## hexagonal GeO2, Cu incorporated on the Ge sublattice (CuGe)
DFT-HSE06 results
remark: a further charge may be stable; this method missed its lab check
lowest stable charge: -2 e

## monoclinic HfO2 in P21/c, Bi on Hf's site, charge 0, spin 1/2, about C1 symmetry, nucleus: Hf with 7 O at 2.03 to 2.24 Å, 3.93 Å from the atom with the most spin
DFT-HSE06 results
remark: this charge is never the stable one
net spin on the atom (in its Voronoi cell): 0.006 electrons
net p spin on the atom (in its PAW sphere): 0.001 electrons
net d spin on the atom (in its PAW sphere): 0.006 electrons

## adsorbate-free Cu(110), surface Cu atom (bonded to 7 Cu, and to N of the adsorbate; 0.1 Å above the adsorbate-free surface's top heavy atom; one of 3 alike) beside the adsorbed product of the step N2H4 → NHNH2* + H* (N2H4 dissociates at a bond to H), coverage 0.93 × 10¹⁴ cm⁻²
r²SCAN+rVV10 results
remark: the product may have lower forms
shortest bond length Cu-Cu: 2.46 Å
longest bond length Cu-Cu: 2.60 Å
bond length Cu-N (to the adsorbate): 2.16 Å

## NiSi in Pnma, complex of substitutional As_Si with off-centre F_Si, MnP-type, 96 sites, relaxed pair distance 3.22 Å, unrelaxed site spacing 3.80 Å, sharing 2 host nearest neighbours, 3 Ni neighbours around F
PBEsol on rescaled r²SCAN geometries results
remark: not checked against measurements; may include binding to the vacancy beside F; the interaction reaches far, so further shells and periodic images may matter
binding energy (positive if they attract): 0.142 eV

## TDMAZ on clean Al(111), coverage 0.91 × 10¹⁴ cm⁻², molecular state
r²SCAN+rVV10 results
remark: this method missed its lab check
adsorption energy (negative if bound): -1.96 eV

## cubic Y2O3 in Ia-3, vanadium (V, which isn't a vacancy) on Y's site, on the Y site with 6 O neighbours at a mean 2.28 Å, net spin 0 μB at charge +2 and 1 μB at charge +1
r²SCAN + one-dimensional multiphonon theory with HSE06 coupling results
remark: other routes probably dominate; such values missed their lab check badly, and real capture can be far faster
direct multiphonon capture cross-section at 300 K (electron capture at charge +2): 1.6e-20 cm²

## CH3I* → CH3* + I* on θ-CuAl2(101) (Al/Cu-terminated)
rev-vdW-DF2 results
remark: not checked against measurements
reaction energy (each species adsorbed separately): -1.68 eV

## Ga vacancy near the interface between HfO2 and GaN(0001), 4.2 Å into the GaN from interface 2, the N face, (000-1), of GaN against HfO2, at a site bonded to 4 N, Fermi level at the VBM of GaN, against α-Ga
HISS results
remark: one site in one model; the defect moves or rebonds away from this site; includes a wider rearrangement of the stack; not converged with the cell's size; a hybrid's energy for a metal is a doubtful reference; not checked against measurements
formation energy (charge +4): 2.08 eV